First-principles data

1. Hf2Zr4C3N3 (space group No. 12): LDA calculated density 9.287 g/cm3, average nearest-neighbor distance ⟨dNN⟩ 2.252 Å, unit-cell edge length a 12.15 Å, b 3.188 Å, lattice parameter c 7.737 Å, angle β between the conventional lattice vectors a and c 107.4 deg